Calculations on a Si vacancy near the interface of Si3N4 on Si(001) (1.1 Å into the Si from interface 2, at a site bonded to 2 N + 2 Si) with HSE06 (remark: one site in one model; includes a wider rearrangement of the stack; this method missed its lab check) yield an ε(+2/-1) − E_VBM, Si of 0.65 eV, an E_CBM(Si) − ε(+2/-1) of 0.47 eV, a (+2/-1) charge transition level above the VBM of amorphous Si3N4 of 2.08 eV, a (+2/-1) charge transition level below the CBM of amorphous Si3N4 of 2.37 eV, an ε(-1/-2) − E_VBM, Si of 0.87 eV and an E_CBM(Si) − ε(-1/-2) of 0.26 eV.

With TASK, we obtain for a Si vacancy near the Si4O5N2/Si(001) interface (d = 1.8 Å into Si from interface 2, 4 bonded Si neighbours) (remark: one site in one model; includes a wider rearrangement of the stack; not converged with the cell's size; the same calculation in HSE06 missed its lab check) an ε(0/-1) − E_VBM, Si of 0.27 eV.